DFT results

| Crystal | Symmetry | System | Functional | Remark | Electron affinity [eV] |
|---|---|---|---|---|---|
| MgZnO2 | R-3m | (11-20) surface, 7.6 Å film | PBE+D3(BJ) | - | 3.9 |
| GeSb2Te4 | - | neutral Te vacancy (next to 6 Sb) in a sheet, 28-atom cell | DFT (PBE) | doubtful | 4.4 |